Simulation summary

| formula | symmetry | functional | mean bond length at the W site for 10-fold coordination [Å] |
|---|---|---|---|
| NbW$_2$Pt$_2$Si$_6$ | Cm, monoclinic | r2SCAN | 2.692 |